| formula | symmetry | method | rigidity modulus [GPa] | tensile modulus [GPa] |
|---|---|---|---|---|
| La5Sb4I | Immm | r2SCAN+rVV10 | 30 | 76 |
| rhombohedral perovskite LaCuO3 | - | r2SCAN | 69 | 183 |
| sylvanite (AgAuTe4) | - | r2SCAN+rVV10 | 21 | 52 |
| YIr2P | I41/amd | r2SCAN | 79 | 208 |